crystal & space group & system & functional & remark & result \\
\hline
amorphous Al$_{2}$O$_{3}$ film surface with an areal OH density of 7.2/nm² & - & reaction [C2H3O2]* + Ru(tmm)(CO)3 → [C2H3O2]Ru(tmm)(CO)2* + CO (Ru(tmm)(CO)3 = tricarbonyl(trimethylenemethane)ruthenium) at a full inhibitor layer of acetic acid (bound by AcOH + OH* → C2H3O2* + H2O; 5.4 per nm²), 1.11 nm² periodic slab model & optB88-vdW//r2SCAN+rVV10 & not checked against measurements; an unconfirmed saddle; one patch of a glass that a learned potential made; the reference layer relaxed to a lower form; the slab has a lower form & transition-state energy (relative to the separated reactants) 1.01 eV; activation barrier (from the adsorbed state) 1.71 eV \\
amorphous Ga$_{2}$O$_{3}$ & - & O atom (bonded to 3 Ga; 3.73 Å from the defect) at interstitial H (charge -1; as a hydroxyl; nearest metals Ga at 2.6 Å, Ga at 2.6 Å, Ga at 2.8 Å, Ga at 2.9 Å and Ga at 3.1 Å) & DFT (r2SCAN) & such values missed their lab check; a learned potential made the glass; metals trap two of the electrons, and in HSE06 such forms are almost never as stable as charge +1; includes a lasting rearrangement of the glass & quadrupole coupling C_Q of ¹⁷O 5.57 MHz; field-gradient asymmetry η 0.23 \\
oxygen-deficient ferroelectric o-phase Hf$_{0.75}$Zr$_{0.25}$O$_{2}$ (Pca2_1), uncompensated, O-site vacancy fraction 4.69% & - & fully relaxed, one Hf$_{24}$Zr$_{8}$O$_{61}$ SQS, uniform shift-across (SA) switching path through Pbcm, O passing through the cation planes & r2SCAN+rVV10 & this method missed its lab check; real films switch at far lower fields & intrinsic coercive field from the path's steepest slope (forward) 14.8 MV/cm; intrinsic coercive field from the path's steepest slope (backward) 13.7 MV/cm \\
TiN(001)/monoclinic HfO$_{2}$(010)/TiN(001) capacitor with excess oxygen (3.7 atoms/nm²) & - & Ti atom (bonded to 5 N at 1.94 to 2.15 Å; 2.3 Å from the defect's centre; in the electrode's outer plane) at an O vacancy (2.0 Å into the monoclinic HfO2(010) from the electrode's outer plane) in a stack & PBEsol ΔSCF on r2SCAN geometries & atoms' shifts narrowly missed their lab check; one small model of the interface; a lower structure may be missing & core-level Ti 2p binding-energy shift (relative to the same atom without the defect) -0.53 eV; initial-state part of the Ti 2p shift (relative to the same atom without the defect) -0.63 eV; final-state (screening) part of the Ti 2p shift (relative to the same atom without the defect) 0.10 eV \\
Hf$_{0.5}$Zr$_{0.5}$O$_{2}$ in the tetragonal P42/nmc phase with 6.25% cerium substitution on the cation sublattice & - & in-plane lattice fixed to the polar phase's (001) plane at -3% biaxial strain, most stable orientation of this phase, one Hf$_{15}$Zr$_{15}$Ce$_{2}$O$_{64}$ special quasirandom structure & DFT (LDA) & not checked against measurements & shortest edge of the pseudocubic cell 4.874 Å; middle edge of the pseudocubic cell 5.058 Å; longest edge of the pseudocubic cell 5.168 Å \\
gaseous Ru(NH2)3⁺ & - & singlet, cation of: triamidoruthenium & ωB97X-D3(BJ) & a ground state's spin is unsure & Ru-N distance (center to ligand) 1.815 Å; smallest N-Ru-N angle 110 degrees; largest N-Ru-N angle 114 degrees \\
amorphous HfO$_{2}$ film surface with an areal OH density of 6.7/nm² & - & tetrakis(dimethylamido)hafnium adsorbed on a full inhibitor layer of methoxytrimethylsilane (bound by SiMe3(OMe) + H* → SiC3H9* + CH4O; 2.5 per nm²), supercell area 1.19 nm², p$_{gas}$ = 10 Pa & transition-state theory on HSE06-D3(BJ)//r2SCAN+rVV10 & not checked against measurements; one patch of a glass that a learned potential made; with estimated vibrations & log10 of the equilibrium fractional coverage by the intact molecule, ignoring reactions (250 °C) -6.3 \\
amorphous InGaZnO$_{4}$ & - & O atom (of those within 4 Å) whose 1s level changes most at an O vacancy (charge +2) & r2SCAN with half a core hole & such values missed their lab check; a learned potential made the glass; some sites include a lasting rearrangement of the glass & centroid of the O K-edge absorption (over 528 to 548 eV, with 1 eV broadening, calibrated to ZnO's measured peak, mean over the 4 sites where it's bonded to 2 In and 1 Ga) 538.43 eV; centroid of the O K-edge absorption (over 528 to 548 eV, with 1 eV broadening, calibrated to ZnO's measured peak, mean over the 9 sites where it's bonded to 2 In, 1 Ga and 1 Zn) 538.65 eV; centroid of the O K-edge absorption (over 528 to 548 eV, with 1 eV broadening, calibrated to ZnO's measured peak, mean over the 6 sites where it's bonded to 3 In and 1 Ga) 538.41 eV; centroid of the O K-edge absorption (over 528 to 548 eV, with 1 eV broadening, calibrated to ZnO's measured peak, mean over the 4 sites where it's bonded to 3 In and 1 Zn) 538.44 eV; centroid of the O K-edge absorption (over 528 to 548 eV, with 1 eV broadening, calibrated to ZnO's measured peak, mean over the 6 sites where it's bonded to 1 In and 2 Ga) 538.97 eV; centroid of the O K-edge absorption (over 528 to 548 eV, with 1 eV broadening, calibrated to ZnO's measured peak, mean over the 6 sites where it's bonded to 1 In, 1 Ga and 1 Zn) 538.76 eV \\
dihafnium silicide (Hf$_{2}$Si) & I4/mcm & $\mathrm{Hf_{i}}$ center & r2SCAN + dilute-defect thermodynamics & not checked against measurements & effective formation energy at low temperature (stoichiometric crystal) 7.71 eV \\
the third transition state in the aqueous cleavage of the Si-Sn bond of SiH2(OH)-SnH3 (a cluster model of SiGeSn) by HF2⁻ & - & 3 further explicit waters, etchant at 1 mol/L, direct path with no adduct; at this point: H transfer & ωB97M-V/SMD//B3LYP-D4 & - & intrinsic atomic orbital charge on the central Si 1.46 e; intrinsic atomic orbital charge on the leaving Sn -0.18 e \\
A-lanthanum sesquioxide & - & $\mathrm{Sb_{La}}$ center, charge 0, atom: O with 5 La at 2.43 to 2.83 Å, 3.1 Å from the defect & DFT (r2SCAN) & - & Bader charge of O (ground state) -1.41 e; change in the Bader charge of O (from the perfect crystal) 0.03 e \\
clean (0001) surface of ruthenium & - & tricarbonyl(trimethylenemethane)ruthenium adsorbed on a full inhibitor layer of methanesulfonic acid (bound by MeSO3H → CH3SO3* + ½ H2; 5.7 per nm²), less one molecule per cell,, 1.57 nm² periodic slab model & transition-state theory on rev-vdW-DF2//r2SCAN+rVV10 & not checked against measurements; with estimated vibrations & log10 of the rate constant of molecular desorption in s⁻¹ (150 °C) 12.3 \\
the product complex of the gas-phase ligand exchange RhCl3 + Al(CH3)3 → Rh(CH3)Cl2 + Al(CH3)2Cl & - & singlet & ωB97X-D3(BJ) & a ground state's spin is unsure & entropy at 298 K and 1 bar relative to the separated reactants -192.9 J/(mol K) \\
nickel (Ni) & Fm-3m & solute Cd on the (111) surface, unreconstructed stepped (332) surface, 11.3 Å wide terraces, close-packed B steps with triangular microfacets, one first-layer Ni at the terrace center replaced by Cd every 7.3 Å parallel to the step & DFT-PBEsol & converged only to about 0.04 eV & change in the work function from the clean surface's -0.12 eV \\
gaseous IrOCl4 & - & name: tetrachlorooxoiridium & ωB97M-V without VV10//ωB97X-D3(BJ) & - & dipole moment 0.27 D \\
freestanding ZrO$_{2}$ membrane with (001) faces and 2 cation layers, derived from the polar oIII polymorph (Pca2_1) & - & polar axis ∥ c, 1×2 cell (53 Å²), 1 O²⁻ per cell adsorbed on the (+) face and as many removed from the (−) face, signs from as-cut P & r2SCAN+rVV10 & not checked against measurements; the film left that phase as it relaxed, and what it became depends on the search & mean bond length in cation layer 1 (counted from the polarization's positive face) 2.053 Å; mean bond length in cation layer 2 (counted from the polarization's positive face) 2.046 Å \\